Simulation summary

r2SCAN+rVV10 gives C₆H₁₆Ag₂Cl₄N₂(102̄) (P2₁/c) (2 H (out of 3 H) termination above C, H (out of 3 H) and Cl) a surface energy of 0.22 J m-2.

DFT (r2SCAN) gives Ru₂InO₆(0001) (P3̄m1) (In termination above 3 O) a surface energy of 0.87 J m-2.

r2SCAN+rVV10 gives TaTe₅(010) (Cmcm) (2 Te termination above Te) a surface energy of 0.15 J m-2.

DFT (r2SCAN) predicts that ZrScCuS₄(011) (Imma) (half a plane of Sc termination above Cu) has a surface energy of 0.70 J m-2.

DFT (r2SCAN) gives Pt₂Co(101) (I4/mmm) (half a plane of Co termination above Pt) a surface energy of 2.09 J m-2.

DFT (r2SCAN) gives the (11-20) surface of YbMo6Se8 (R-3) (ending in half a plane of Se over half a plane of Se and Mo) a surface energy of 0.43 J m-2.

DFT (r2SCAN) gives the (101) surface of Ti2Ag (I4/mmm) (ending in half a plane of Ag over Ti) a surface energy of 2.08 J m-2.

DFT (r2SCAN) predicts that VBi₆O₁₂(011̄2) (R3̄) (O termination above Bi and O) has a surface energy of 0.46 J m-2.